Computed values

transition-state theory with Eckart tunneling on CCSD(T)//ωB97X-D3(BJ) predicts that the gas-phase ligand exchange SiH2F2 + AlH3 → SiH3F + AlH2F (remark: not checked against measurements; overstated, as the saddle lies below the reactants) has a log10(k$_∞$/cm³ molecule⁻¹ s⁻¹) at 100 °C of -13.0, a log10(k$_∞$/cm³ molecule⁻¹ s⁻¹) at 200 °C of -13.1, a log10(k$_∞$/cm³ molecule⁻¹ s⁻¹) at 300 °C of -13.0 and a log10(k$_∞$/cm³ molecule⁻¹ s⁻¹) at 400 °C of -13.0.
transition-state theory with Eckart tunneling on ωB97M-V//ωB97X-D3(BJ) predicts that the gas-phase ligand exchange MoHCp(CO)3 + SiH2Cl2 → MoCpCl(CO)3 + SiH3Cl (remark: not checked against measurements; part of the path wasn't followed, so the barrier may be higher) has a log10(k$_∞$/cm³ molecule⁻¹ s⁻¹) at 100 °C of -36.7, a log10(k$_∞$/cm³ molecule⁻¹ s⁻¹) at 200 °C of -32.1, a log10(k$_∞$/cm³ molecule⁻¹ s⁻¹) at 300 °C of -29.1 and a log10(k$_∞$/cm³ molecule⁻¹ s⁻¹) at 400 °C of -27.0.
transition-state theory with Eckart tunneling on ωB97M-V//ωB97X-D3(BJ) gives the gas-phase protolysis Co(EtCp)2 + CH3OH → Co(CH3O)(EtCp) + EtCpH (EtCpH: 1-ethylcyclopentadiene) (remark: this method missed its lab check on rates; needs a change of spin, so may be far slower; another path, which needs no crossing of spins, may set the rate) a log₁₀ of the high-pressure limiting rate coefficient in cm³ molecule⁻¹ s⁻¹ for the quartet channel at 100 °C of -23.0, a log₁₀ of the high-pressure limiting rate coefficient in cm³ molecule⁻¹ s⁻¹ for the quartet channel at 200 °C of -21.1, a log₁₀ of the high-pressure limiting rate coefficient in cm³ molecule⁻¹ s⁻¹ for the quartet channel at 300 °C of -19.8 and a log₁₀ of the high-pressure limiting rate coefficient in cm³ molecule⁻¹ s⁻¹ for the quartet channel at 400 °C of -18.9.
transition-state theory with Eckart tunneling on r2SCAN-D4//ωB97X-D3(BJ) gives the gas-phase reaction NH3 + SiCl(OSiH3)3 → HCl + Si(NH2)(OSiH3)3 (second reactant: a molecular model of a chloride; surface modeled: silica) (remark: not checked against measurements) a log10(k$_∞$/cm³ molecule⁻¹ s⁻¹) at 100 °C of -20.1, a log10(k$_∞$/cm³ molecule⁻¹ s⁻¹) at 200 °C of -18.9, a log10(k$_∞$/cm³ molecule⁻¹ s⁻¹) at 300 °C of -18.0 and a log10(k$_∞$/cm³ molecule⁻¹ s⁻¹) at 400 °C of -17.4.
transition-state theory with Eckart tunneling on PBE0-D3(BJ)//ωB97X-D3(BJ) predicts that the gas-phase ligand exchange InF3 + GeH4 → InHF2 + GeH3F (remark: not checked against measurements) has a log10(k$_∞$/cm³ molecule⁻¹ s⁻¹) at 100 °C of -14.3, a log10(k$_∞$/cm³ molecule⁻¹ s⁻¹) at 200 °C of -13.9, a log10(k$_∞$/cm³ molecule⁻¹ s⁻¹) at 300 °C of -13.7 and a log10(k$_∞$/cm³ molecule⁻¹ s⁻¹) at 400 °C of -13.4.
transition-state theory with Eckart tunneling on CCSD(T)//ωB97X-D3(BJ) predicts that the gas-phase protolysis Ti(CH3O)F3 + CH3OH → Ti(CH3O)2F2 + HF (remark: the same calculation in ωB97M-V missed its lab check on rates; its basis overbinds saddles with such heavy atoms, so the barrier is probably too low) has a log10(k$_∞$/cm³ molecule⁻¹ s⁻¹) at 100 °C of -16.4, a log10(k$_∞$/cm³ molecule⁻¹ s⁻¹) at 200 °C of -15.9, a log10(k$_∞$/cm³ molecule⁻¹ s⁻¹) at 300 °C of -15.6 and a log10(k$_∞$/cm³ molecule⁻¹ s⁻¹) at 400 °C of -15.3.
transition-state theory with Eckart tunneling on r2SCAN-D4//ωB97X-D3(BJ) gives the gas-phase abstraction Rh(MeCp)(chd) + NH2 → Rh(cyclo[CH2CHCHCHCHCH])(MeCp) + NH3 (chd: 1,3-cyclohexadiene) (remark: not checked against measurements; overstated, as the saddle lies below the reactants) a log10(k$_∞$/cm³ molecule⁻¹ s⁻¹) at 100 °C of -12.6, a log10(k$_∞$/cm³ molecule⁻¹ s⁻¹) at 200 °C of -12.7, a log10(k$_∞$/cm³ molecule⁻¹ s⁻¹) at 300 °C of -12.7 and a log10(k$_∞$/cm³ molecule⁻¹ s⁻¹) at 400 °C of -12.7.
transition-state theory with Eckart tunneling on PW6B95-D3(BJ)//ωB97X-D3(BJ) gives the gas-phase abstraction SiH2I2 + NH2 → SiHI2 + NH3 a log10(k$_∞$/cm³ molecule⁻¹ s⁻¹) at 100 °C of -13.0, a log10(k$_∞$/cm³ molecule⁻¹ s⁻¹) at 200 °C of -12.9, a log10(k$_∞$/cm³ molecule⁻¹ s⁻¹) at 300 °C of -12.9 and a log10(k$_∞$/cm³ molecule⁻¹ s⁻¹) at 400 °C of -12.8.
transition-state theory with Eckart tunneling on PW6B95-D3(BJ)//ωB97X-D3(BJ) predicts that the gas-phase ligand exchange ReCl5 + SiH2Cl2 → ReHCl4 + SiHCl3 (remark: not checked against measurements; strong spin-orbit coupling is left out) has a log10(k$_∞$/cm³ molecule⁻¹ s⁻¹) at 100 °C of -22.2, a log10(k$_∞$/cm³ molecule⁻¹ s⁻¹) at 200 °C of -20.7, a log10(k$_∞$/cm³ molecule⁻¹ s⁻¹) at 300 °C of -19.7 and a log10(k$_∞$/cm³ molecule⁻¹ s⁻¹) at 400 °C of -19.0.
transition-state theory with Eckart tunneling on r2SCAN-D4//ωB97X-D3(BJ) predicts that the gas-phase protolysis TiBr4 + CH3CH2OH → Ti(CH3CH2O)Br3 + HBr (remark: the same calculation in ωB97M-V missed its lab check on rates) has a log10(k$_∞$/cm³ molecule⁻¹ s⁻¹) at 100 °C of -15.2, a log10(k$_∞$/cm³ molecule⁻¹ s⁻¹) at 200 °C of -15.0, a log10(k$_∞$/cm³ molecule⁻¹ s⁻¹) at 300 °C of -14.9 and a log10(k$_∞$/cm³ molecule⁻¹ s⁻¹) at 400 °C of -14.7.
transition-state theory with Eckart tunneling on r2SCAN-D4//ωB97X-D3(BJ) gives the gas-phase protolysis TiCpCl2F + HF → TiCpClF2 + HCl (remark: the same calculation in ωB97M-V missed its lab check on rates) a log10(k$_∞$/cm³ molecule⁻¹ s⁻¹) at 100 °C of -15.5, a log10(k$_∞$/cm³ molecule⁻¹ s⁻¹) at 200 °C of -15.1, a log10(k$_∞$/cm³ molecule⁻¹ s⁻¹) at 300 °C of -14.8 and a log10(k$_∞$/cm³ molecule⁻¹ s⁻¹) at 400 °C of -14.6.
transition-state theory with Eckart tunneling on ωB97M-V//ωB97X-D3(BJ) gives the gas-phase protonolysis of MeCpPtMe3 by CH$_3$SH, giving Pt(CH$_3$S)(CH$_3$)$_3$ and MeCpH (MeCpH: 1-methylcyclopentadiene) (remark: this method missed its lab check on rates; part of the path wasn't followed, so the barrier may be higher) a log10(k$_∞$/cm³ molecule⁻¹ s⁻¹) at 100 °C of -23.3, a log10(k$_∞$/cm³ molecule⁻¹ s⁻¹) at 200 °C of -21.5, a log10(k$_∞$/cm³ molecule⁻¹ s⁻¹) at 300 °C of -20.4 and a log10(k$_∞$/cm³ molecule⁻¹ s⁻¹) at 400 °C of -19.5.
transition-state theory with Eckart tunneling on PW6B95-D3(BJ)//ωB97X-D3(BJ) gives the gas-phase ligand exchange Ta(CH3)3I2 + Al(CH3)3 → Ta(CH3)4I + Al(CH3)2I (remark: not checked against measurements; a lower saddle may exist; overstated, as the saddle lies below the reactants) a log10(k$_∞$/cm³ molecule⁻¹ s⁻¹) at 100 °C of -13.7, a log10(k$_∞$/cm³ molecule⁻¹ s⁻¹) at 200 °C of -14.0, a log10(k$_∞$/cm³ molecule⁻¹ s⁻¹) at 300 °C of -14.2 and a log10(k$_∞$/cm³ molecule⁻¹ s⁻¹) at 400 °C of -14.2.
transition-state theory with Eckart tunneling on CCSD(T)//ωB97X-D3(BJ) gives Pt(CH$_3$)$_2$(CO)$_2$ + HI → PtH(CH$_3$)$_2$I(CO)$_2$ (gas phase, oxidative addition) (remark: the same calculation in ωB97M-V missed its lab check on rates; may be far slower at low pressure; its basis overbinds saddles with such heavy atoms, so the barrier is probably too low) a log10(k$_∞$/cm³ molecule⁻¹ s⁻¹) at 100 °C of -23.4, a log10(k$_∞$/cm³ molecule⁻¹ s⁻¹) at 200 °C of -21.3, a log10(k$_∞$/cm³ molecule⁻¹ s⁻¹) at 300 °C of -19.9 and a log10(k$_∞$/cm³ molecule⁻¹ s⁻¹) at 400 °C of -18.9.
transition-state theory with Eckart tunneling on PW6B95-D3(BJ)//ωB97X-D3(BJ) predicts that the reaction of GeCl$_3$NH$_2$ with NH$_3$ to form GeCl$_2$(NH$_2$)$_2$ and HCl in the gas phase (remark: the same calculation in ωB97M-V missed its lab check on rates) has a log10(k$_∞$/cm³ molecule⁻¹ s⁻¹) at 100 °C of -19.9, a log10(k$_∞$/cm³ molecule⁻¹ s⁻¹) at 200 °C of -18.7, a log10(k$_∞$/cm³ molecule⁻¹ s⁻¹) at 300 °C of -17.8 and a log10(k$_∞$/cm³ molecule⁻¹ s⁻¹) at 400 °C of -17.3.
transition-state theory with Eckart tunneling on ωB97M-V//ωB97X-D3(BJ) gives the gas-phase ligand exchange MoO2F2 + SiH(CH3)3 → MoH(O)2F + SiF(CH3)3 (remark: not checked against measurements) a log10(k$_∞$/cm³ molecule⁻¹ s⁻¹) at 100 °C of -21.0, a log10(k$_∞$/cm³ molecule⁻¹ s⁻¹) at 200 °C of -19.7, a log10(k$_∞$/cm³ molecule⁻¹ s⁻¹) at 300 °C of -18.8 and a log10(k$_∞$/cm³ molecule⁻¹ s⁻¹) at 400 °C of -18.2.
transition-state theory with Eckart tunneling on PW6B95-D3(BJ)//ωB97X-D3(BJ) gives the addition OsO$_4$(g) + N$_2$H$_4$(g) → OsO$_3$(NH$_2$NH)(OH)(g) (remark: not checked against measurements; part of the path wasn't followed, so the barrier may be higher; may be far slower at low pressure) a log10(k$_∞$/cm³ molecule⁻¹ s⁻¹) at 100 °C of -27.2, a log10(k$_∞$/cm³ molecule⁻¹ s⁻¹) at 200 °C of -24.4, a log10(k$_∞$/cm³ molecule⁻¹ s⁻¹) at 300 °C of -22.5 and a log10(k$_∞$/cm³ molecule⁻¹ s⁻¹) at 400 °C of -21.1.
transition-state theory with Eckart tunneling on ωB97M-V//ωB97X-D3(BJ) gives the gas-phase protolysis Ni(CH2CHCH2)Cp + H2O2 → Ni(OOH)Cp + CH3CHCH2 (remark: this method missed its lab check on rates; needs a change of spin, so may be far slower; another path, which needs no crossing of spins, may set the rate) a log₁₀ k$_∞$ at 100 °C (triplet PES, k$_∞$ in cm³ molec⁻¹ s⁻¹) of -21.3, a log₁₀ k$_∞$ at 200 °C (triplet PES, k$_∞$ in cm³ molec⁻¹ s⁻¹) of -19.6, a log₁₀ k$_∞$ at 300 °C (triplet PES, k$_∞$ in cm³ molec⁻¹ s⁻¹) of -18.4 and a log₁₀ k$_∞$ at 400 °C (triplet PES, k$_∞$ in cm³ molec⁻¹ s⁻¹) of -17.5.
transition-state theory with Eckart tunneling on PW6B95-D3(BJ)//ωB97X-D3(BJ) gives the gas-phase protolysis HfCl4 + CH3C(O)OH → Hf(CH3C(O)O)Cl3 + HCl (remark: the same calculation in ωB97M-V missed its lab check on rates; overstated, as the saddle lies below the reactants) a log10(k$_∞$/cm³ molecule⁻¹ s⁻¹) at 100 °C of -14.2, a log10(k$_∞$/cm³ molecule⁻¹ s⁻¹) at 200 °C of -14.3, a log10(k$_∞$/cm³ molecule⁻¹ s⁻¹) at 300 °C of -14.3 and a log10(k$_∞$/cm³ molecule⁻¹ s⁻¹) at 400 °C of -14.2.
transition-state theory with Eckart tunneling on r2SCAN-D4//ωB97X-D3(BJ) gives the gas-phase reaction RuCl2(CO)3 + HCOOH → Ru(HCOO)Cl(CO)3 + HCl (remark: the same calculation in ωB97M-V missed its lab check on rates; overstated, as the saddle lies below the reactants) a log10(k$_∞$/cm³ molecule⁻¹ s⁻¹) at 100 °C of -10.3, a log10(k$_∞$/cm³ molecule⁻¹ s⁻¹) at 200 °C of -11.2, a log10(k$_∞$/cm³ molecule⁻¹ s⁻¹) at 300 °C of -11.9 and a log10(k$_∞$/cm³ molecule⁻¹ s⁻¹) at 400 °C of -12.3.
transition-state theory with Eckart tunneling on PBE0-D3(BJ)//ωB97X-D3(BJ) gives the gas-phase reaction Ru(C2H5)Cp(CO)2 + Si(O)(OSiH3)2 → Ru(OSi(OSiH3)2(CH2CH3))Cp(CO)2 (second reactant: a molecular model of a silanone, which is an Si=O; surface modeled: silica) (remark: not checked against measurements; overstated, as the saddle lies below the reactants) a log10(k$_∞$/cm³ molecule⁻¹ s⁻¹) at 100 °C of -16.9, a log10(k$_∞$/cm³ molecule⁻¹ s⁻¹) at 200 °C of -16.9, a log10(k$_∞$/cm³ molecule⁻¹ s⁻¹) at 300 °C of -16.8 and a log10(k$_∞$/cm³ molecule⁻¹ s⁻¹) at 400 °C of -16.7.
transition-state theory with Eckart tunneling on r2SCAN-D4//ωB97X-D3(BJ) (ωB97X-V for some structures) predicts that the gas-phase silylation MoI4 + SiHCl3 → Mo(SiCl3)I3 + HI (remark: not checked against measurements) has a log10(k$_∞$/cm³ molecule⁻¹ s⁻¹) at 100 °C of -30.8, a log10(k$_∞$/cm³ molecule⁻¹ s⁻¹) at 200 °C of -27.3, a log10(k$_∞$/cm³ molecule⁻¹ s⁻¹) at 300 °C of -25.1 and a log10(k$_∞$/cm³ molecule⁻¹ s⁻¹) at 400 °C of -23.4.
transition-state theory with Eckart tunneling on PW6B95-D3(BJ)//ωB97X-D3(BJ) (ωB97X-V for some structures) gives the reaction of WHCl$_4$ with H$_2$ to form WH$_2$Cl$_3$ and HCl in the gas phase (remark: the same calculation in ωB97M-V missed its lab check on rates; strong spin-orbit coupling is left out) a log10(k$_∞$/cm³ molecule⁻¹ s⁻¹) at 100 °C of -25.3, a log10(k$_∞$/cm³ molecule⁻¹ s⁻¹) at 200 °C of -22.5, a log10(k$_∞$/cm³ molecule⁻¹ s⁻¹) at 300 °C of -20.6 and a log10(k$_∞$/cm³ molecule⁻¹ s⁻¹) at 400 °C of -19.3.
transition-state theory with Eckart tunneling on PBE0-D3(BJ)//ωB97X-D3(BJ) (ωB97X-V for some structures) predicts that the gas-phase addition Mo((CH3)3CN)2Cl2 + N2H4 → Mo((CH3)3CNH)((CH3)3CN)(NH2NH)Cl2 (remark: not checked against measurements; may be far slower at low pressure) has a log10(k$_∞$/cm³ molecule⁻¹ s⁻¹) at 100 °C of -22.4, a log10(k$_∞$/cm³ molecule⁻¹ s⁻¹) at 200 °C of -21.1, a log10(k$_∞$/cm³ molecule⁻¹ s⁻¹) at 300 °C of -20.2 and a log10(k$_∞$/cm³ molecule⁻¹ s⁻¹) at 400 °C of -19.4.
transition-state theory with Eckart tunneling on r2SCAN-D4//ωB97X-D3(BJ) gives the gas-phase reaction SiCl4 + (CH3)2NNH2 → SiCl3NHN(CH3)2 + HCl (remark: the same calculation in ωB97M-V missed its lab check on rates) a log10(k$_∞$/cm³ molecule⁻¹ s⁻¹) at 100 °C of -24.0, a log10(k$_∞$/cm³ molecule⁻¹ s⁻¹) at 200 °C of -22.1, a log10(k$_∞$/cm³ molecule⁻¹ s⁻¹) at 300 °C of -20.9 and a log10(k$_∞$/cm³ molecule⁻¹ s⁻¹) at 400 °C of -20.0.
transition-state theory with Eckart tunneling on PBE0-D3(BJ)//ωB97X-D3(BJ) predicts that the reaction of NbH$_2$Cl$_3$ with H$_2$ to form NbH$_3$Cl$_2$ and HCl in the gas phase (remark: the same calculation in ωB97M-V missed its lab check on rates) has a log10(k$_∞$/cm³ molecule⁻¹ s⁻¹) at 100 °C of -28.3, a log10(k$_∞$/cm³ molecule⁻¹ s⁻¹) at 200 °C of -24.9, a log10(k$_∞$/cm³ molecule⁻¹ s⁻¹) at 300 °C of -22.6 and a log10(k$_∞$/cm³ molecule⁻¹ s⁻¹) at 400 °C of -21.1.
transition-state theory with Eckart tunneling on PW6B95-D3(BJ)//ωB97X-D3(BJ) predicts that the gas-phase protolysis Rh(EtCp)(cod) + CH3OH → Rh(CH3O)(cod) + EtCpH (EtCpH: 1-ethylcyclopentadiene, cod: 1,5-cyclooctadiene) (remark: the same calculation in ωB97M-V missed its lab check on rates) has a log10(k$_∞$/cm³ molecule⁻¹ s⁻¹) at 100 °C of -31.1, a log10(k$_∞$/cm³ molecule⁻¹ s⁻¹) at 200 °C of -27.4, a log10(k$_∞$/cm³ molecule⁻¹ s⁻¹) at 300 °C of -25.2 and a log10(k$_∞$/cm³ molecule⁻¹ s⁻¹) at 400 °C of -23.6.
transition-state theory with Eckart tunneling on ωB97M-V//ωB97X-D3(BJ) predicts that the gas-phase ligand exchange between Zr(N(CH$_3$)$_2$)4 and Si$_2$H$_6$ yielding Zr(N(CH$_3$)$_2$)3(SiH$_3$) and SiH$_3$N(CH$_3$)$_2$ (remark: not checked against measurements) has a log10(k$_∞$/cm³ molecule⁻¹ s⁻¹) at 100 °C of -23.3, a log10(k$_∞$/cm³ molecule⁻¹ s⁻¹) at 200 °C of -21.9, a log10(k$_∞$/cm³ molecule⁻¹ s⁻¹) at 300 °C of -20.8 and a log10(k$_∞$/cm³ molecule⁻¹ s⁻¹) at 400 °C of -20.0.
transition-state theory with Eckart tunneling on PW6B95-D3(BJ)//ωB97X-D3(BJ) predicts that the gas-phase ligand exchange IrHF5 + AlH3 → IrH2F4 + AlH2F (remark: not checked against measurements; in ωB97M-V at 300 °C it's limited by collisions, so only an upper bound; needs a change of spin, so may be far slower; overstated, as the saddle lies below the reactants; a path in another spin may be far faster; strong spin-orbit coupling is left out) has a log₁₀ of the high-pressure limiting rate coefficient in cm³ molecule⁻¹ s⁻¹ for the quartet channel at 100 °C of -9.4, a log₁₀ of the high-pressure limiting rate coefficient in cm³ molecule⁻¹ s⁻¹ for the quartet channel at 200 °C of -9.3, a log₁₀ of the high-pressure limiting rate coefficient in cm³ molecule⁻¹ s⁻¹ for the quartet channel at 300 °C of -9.3 and a log₁₀ of the high-pressure limiting rate coefficient in cm³ molecule⁻¹ s⁻¹ for the quartet channel at 400 °C of -9.2.
transition-state theory with Eckart tunneling on PW6B95-D3(BJ)//ωB97X-D3(BJ) predicts that the exchange reaction WBr5(g) + SiH2Cl2(g) → WHBr4(g) + SiHBrCl2(g) (remark: not checked against measurements; strong spin-orbit coupling is left out) has a log10(k$_∞$/cm³ molecule⁻¹ s⁻¹) at 100 °C of -22.2, a log10(k$_∞$/cm³ molecule⁻¹ s⁻¹) at 200 °C of -20.9, a log10(k$_∞$/cm³ molecule⁻¹ s⁻¹) at 300 °C of -20.0 and a log10(k$_∞$/cm³ molecule⁻¹ s⁻¹) at 400 °C of -19.3.
transition-state theory with Eckart tunneling on PW6B95-D3(BJ)//ωB97X-D3(BJ) gives the gas-phase ligand exchange MoO2(acac)2 + SiH2I2 → MoO2(acac)I + SiH2IOC(CH3)(CHC(CH3)(O)) (acac: acetylacetonate) (remark: not checked against measurements; a far lower saddle may exist) a log10(k$_∞$/cm³ molecule⁻¹ s⁻¹) at 100 °C of -20.2, a log10(k$_∞$/cm³ molecule⁻¹ s⁻¹) at 200 °C of -19.5, a log10(k$_∞$/cm³ molecule⁻¹ s⁻¹) at 300 °C of -19.0 and a log10(k$_∞$/cm³ molecule⁻¹ s⁻¹) at 400 °C of -18.6.
transition-state theory with Eckart tunneling on CCSD(T)//ωB97X-D3(BJ) gives the gas-phase ligand-exchange reaction SiH$_2$(CH$_3$)$_2$ + BH$_3$ → SiH$_3$CH$_3$ + BH$_2$CH$_3$ (remark: not checked against measurements) a log10(k$_∞$/cm³ molecule⁻¹ s⁻¹) at 100 °C of -22.3, a log10(k$_∞$/cm³ molecule⁻¹ s⁻¹) at 200 °C of -20.4, a log10(k$_∞$/cm³ molecule⁻¹ s⁻¹) at 300 °C of -19.2 and a log10(k$_∞$/cm³ molecule⁻¹ s⁻¹) at 400 °C of -18.3.